Calculated properties

We ran r2SCAN+SOC on NiPt$_{3}$Cu$_{2}$ in No. 123 and found that its orbital contribution to the Ni magnetic moment with spins oriented along the c axis is 0.050 μ_B and its local orbital moment on Ni for spin quantisation along the a axis is 0.006 μ_B.

We ran r2SCAN+SOC on LaFeGa$_{2}$ in No. 63 and found that its orbital magnetic moment of lanthanum with spins along the b axis is -0.013 μ_B, its orbital magnetic moment of iron with spins along the b axis is 0.069 μ_B, its orbital magnetic moment of gallium with spins along the b axis is -0.003 μ_B, its local orbital moment on La for spin quantisation along the a axis is -0.003 μ_B, its local orbital moment on Fe for spin quantisation along the a axis is 0.056 μ_B and its local orbital moment on Ga for spin quantisation along the a axis is -0.001 μ_B.